We ran MACE-MPA-0 (machine-learned potential) on Zn substituting for Ni in Y2NiGe3 [P6/mmm] (1 in 4) and found that its substitution energy is 1.0 eV. We ran PBEsol on a neutral Ga vacancy defect (VGa) in Nb3GaC [Cmcm] (30-atom cell, from the pure elements) and found that its formation energy is 3.3 eV. We ran r2SCAN on Bi2O3 [Pbcn] and found that its lattice constant a is 12.10 Å, its lattice constant b is 5.281 Å and its lattice constant c is 5.511 Å. When Ti10Ga6C [P-31m] is calculated with r2SCAN, the lattice constant a is 7.583 Å and the lattice constant c is 5.291 Å. We ran N12-SX on Rb2HgGeSe4(100) surface [I-4] (15.5 Å film) and found that its calculated band gap is 2.2 eV. We ran vdW-DF-cx on ordered Zn0.5Cd0.5Se [Pmn2_1] and found that its volume is 26 Å³/atom. We ran HSE06+D3(BJ) on an isolated sheet of AsP [P2_1/m] (4 layers) and found that its ionization potential is 5.2 eV. We ran r2SCAN on a neutral Hf vacancy in Hf3Zr3PdSb2 [P31m] (27-atom cell) and found that its density of states within about 0.4 eV of the Fermi level is 0.717 states/eV per atom. When a neutral Rh vacancy defect (VRh) (site 3 of 5) in Rh14CuAl [P4/mmm] (32-atom cell) is calculated with PBEsol, the density of states within about 0.4 eV of the Fermi level is 1.296 states/eV per atom. We ran AM05 on a Hf-on-Sr substitution (HfSr) in SrSnO3 [Imma] (1 in 8) and found that its calculated widest gap near the Fermi level is 1.550 eV and its calculated gap between filled and empty levels is 0.000 eV. Experiment gives SrSnO3 (Pnma) an optical gap of 3.88 eV (298 K, direct allowed transition, undoped, UV-visible absorption). When an isolated sheet of ordered Hf0.5Ti0.5PtSe4 [C2] (2 layers) is calculated with PBEsol (remark: doubtful: the cells may differ in a second way, such as a distortion that only some of them made, so their differences needn't come from the stated change), the ionization potential is 5.4 eV. We ran PET-OMat-S (machine-learned potential) on a neutral Br vacancy (site 2 of 4) in a sheet of Nb3Br8 (33-atom cell, Br-rich) and found that its formation energy is 3.1 eV. We ran HSE06 on NbMoSn2S8 [Pmm2] and found that its density of states within about 0.4 eV of the Fermi level is 0.276 states/eV per atom. When Ba3Hf3AsP5 [Cm] is calculated with PBEsol, the density of states within about 0.4 eV of the Fermi level is 0.224 states/eV per atom, the shear modulus (Hill average) is 44.51 GPa, the Young's modulus (Hill average) is 111.8 GPa, the highest zone-centre vibration of the computed cell is 309.8 cm⁻¹, the energy of mixing from BaHfAs2 and BaHfP2 in the R-3m structure is 1.397 meV/atom and the Poisson's ratio (Hill average) is 0.256. We ran HSE06 on VNi2Al(110) surface [P4/mmm] (3.7 Å film) (remark: doubtful: the cells may be in different spin or electronic states, so their differences needn't come from the stated change) and found that its density of states within about 0.2 eV of the Fermi level is 0.312 states/eV per atom. When Y4IrAg3(110) surface [P4/mmm] (12.4 Å film) is calculated with PBEsol, the surface energy is 1.1 J/m2.